First-principles data

[PBEsol with a finer k-mesh on r2SCAN+rVV10 geometries] short-circuited MIM structure (insulator: wurtzite AlN(0001), electrodes: IrAl(110)), 8 cation planes thick, CsCl-type IrAl strained to fit the film, abrupt single-domain model, polarized from bottom to top, with one N vacancy in the outermost layer at the bottom interface, one per 83 Å², neutral cell (remark: not checked against measurements; the electrode is strained by up to 5.8%; an electrode reconstructed): vacancy formation energy (relative to N2 at 0 K, uncorrected) = 1.96 eV